* ZrSi3C2Ge2 in Pm, no. 6: r2SCAN meta-GGA (remark: doubtful: it includes the strain energy of another functional's geometry) heat of formation -0.02 eV/atom